{"formula": "triclinic Fe4Rh4Ni5 intermetallic", "sg": "P-1", "case": "neutral iron vacancy, relative to the pure elements, supercell of 26 atoms", "xc": "MACE-MPA-0 (machine-learned potential)", "ΔEf [eV]": 1.70}
{"formula": "hexagonal Ta2CoAl3 intermetallic", "sg": "P63/mmc", "case": "neutral cobalt vacancy, relative to the pure elements, supercell of 36 atoms", "xc": "r2SCAN meta-GGA", "ΔEf [eV]": 2.12}
{"formula": "tetragonal NpSbSe", "sg": "P4/nmm", "case": "neutral antimony vacancy, relative to the pure elements, supercell of 24 atoms", "xc": "DFT (PBEsol)", "ΔEf [eV]": 0.40}
{"formula": "Cd2HgTe3", "sg": "P-4m2", "case": "neutral Cd vacancy (site 2 of 3), 24-atom cell, from the pure elements", "xc": "r2SCAN meta-GGA", "ΔEf [eV]": 2.72}
{"formula": "monoclinic SrIrZnO5 (strontium iridium zinc oxide)", "sg": "C2/c", "case": "neutral iridium antisite on the zinc site, relative to the pure elements, supercell of 32 atoms", "xc": "DFT (PBEsol)", "remark": "doubtful", "ΔEf [eV]": 2.27}
{"formula": "Hf2ZrS4Te2", "sg": "P-3m1", "case": "neutral Te vacancy, 36-atom cell, from the pure elements", "xc": "MACE-MPA-0 (machine-learned potential)", "remark": "doubtful: it includes the strain energy of another functional's geometry", "ΔEf [eV]": 2.15}
{"formula": "monoclinic Cd6S2Se3Te", "sg": "Pm", "case": "neutral cadmium self-interstitial, relative to the pure elements, supercell of 24 atoms", "xc": "SCAN", "remark": "doubtful: it includes the strain energy of another functional's geometry", "ΔEf [eV]": 2.48}
{"formula": "cubic Mg4AlNbO8 (magnesium aluminum niobium oxide)", "sg": "F-43m", "case": "neutral aluminum vacancy, relative to the pure elements, supercell of 56 atoms", "xc": "MACE-MPA-0 (machine-learned potential)", "ΔEf [eV]": 12.44}
{"formula": "orthorhombic Ba2Ga3Sn intermetallic", "sg": "Pmm2", "case": "neutral barium vacancy (next to 10 Ga and 2 Sn), relative to the pure elements, supercell of 24 atoms", "xc": "r2SCAN meta-GGA", "ΔEf [eV]": 3.07}
{"formula": "tetragonal HfGaS (hafnium gallium sulfide)", "sg": "P4/nmm", "case": "neutral hafnium vacancy, relative to the pure elements, supercell of 24 atoms", "xc": "BEEF-vdW", "remark": "doubtful: it includes the strain energy of another functional's geometry", "ΔEf [eV]": 3.32}
{"formula": "BeZnTe2", "sg": "Pmc21", "case": "neutral Zn-on-Te antisite (site 1 of 2), 32-atom cell, from the pure elements", "xc": "PET-OMat-S (machine-learned potential)", "ΔEf [eV]": 3.68}
{"formula": "portlandite CaH2O2", "case": "neutral calcium self-interstitial, relative to the pure elements, supercell of 70 atoms", "xc": "HSE06 hybrid DFT", "remark": "doubtful: it includes the strain energy of another functional's geometry", "ΔEf [eV]": 3.34}
{"formula": "hexagonal YRuGa intermetallic", "sg": "P-6m2", "case": "neutral yttrium antisite on the gallium site, relative to the pure elements, supercell of 36 atoms", "xc": "r2SCAN meta-GGA", "ΔEf [eV]": 1.44}
{"formula": "Cd3Hg2Zn3S8", "sg": "P3m1", "case": "neutral Cd-on-Zn antisite (site 3 of 3), 48-atom cell, from the pure elements", "xc": "DFT (PBEsol)", "ΔEf [eV]": 0.18}
{"formula": "Zr5N5O2", "sg": "C2/m", "case": "neutral Zr vacancy (next to 5 N and 2 O), 36-atom cell, from the pure elements", "xc": "r2SCAN meta-GGA", "ΔEf [eV]": 7.13}
{"formula": "hexagonal Mn", "sg": "P63/mmc", "case": "neutral manganese self-interstitial, relative to the pure elements, supercell of 36 atoms", "xc": "HSE06 hybrid DFT", "remark": "doubtful: it includes the strain energy of another functional's geometry", "ΔEf [eV]": 2.81}
{"formula": "monoclinic Al2Si2O7", "sg": "P21/c", "case": "neutral oxygen vacancy (site 3 of 4), relative to the pure elements, supercell of 44 atoms", "xc": "DFT-LDA", "remark": "doubtful: it includes the strain energy of another functional's geometry", "ΔEf [eV]": 5.71}
{"formula": "trigonal Sr3Ga3Ge2TaO14", "sg": "P321", "case": "neutral oxygen vacancy (next to 1 Ga and 1 Ge), relative to the pure elements, supercell of 46 atoms", "xc": "DFT (PBEsol)", "remark": "doubtful: the cell isn't fully relaxed", "ΔEf [eV]": 3.79}
{"formula": "rhombohedral Ca3Ir2Ga intermetallic", "sg": "R-3c", "case": "neutral iridium vacancy, relative to the pure elements, supercell of 24 atoms", "xc": "DFT-LDA", "remark": "doubtful: it includes the strain energy of another functional's geometry", "ΔEf [eV]": 1.18}
{"formula": "Y3Si2", "sg": "P4/mbm", "case": "neutral He interstitial, 30-atom cell, Y-rich", "xc": "DFT (PBEsol)", "ΔEf [eV]": 1.67}
{"formula": "SrAg2S2", "sg": "I41/amd", "case": "neutral Sr vacancy, 30-atom cell, from the pure elements", "xc": "PET-OMat-S (machine-learned potential)", "ΔEf [eV]": 5.96}
{"formula": "cubic Li4HF3", "sg": "Pm-3m", "case": "neutral fluorine vacancy, relative to the pure elements, supercell of 32 atoms", "xc": "r2SCAN meta-GGA", "ΔEf [eV]": 7.41}
{"formula": "trigonal Ta3Nb2CN4", "sg": "P3m1", "case": "neutral carbon vacancy, relative to the pure elements, supercell of 40 atoms", "xc": "DFT (PBEsol)", "ΔEf [eV]": 2.14}
{"formula": "Sn6GeSi5", "sg": "Pm", "case": "neutral F interstitial, 24-atom cell, from the pure elements", "xc": "HSE06 hybrid DFT", "remark": "doubtful: it includes the strain energy of another functional's geometry", "ΔEf [eV]": -1.82}